DFT results

formula & symmetry & method & theoretical VBM–CBM gap [eV] \\
\hline
AuRh$_{2}$V$_{2}$ & P4/mbm, no. 127 & DFT-r2SCAN & 0.00 \\